r2SCAN+rVV10 gives Tl2CdBr3Cl [Immm] an average volume per atom of 32.4 Å³ per atom.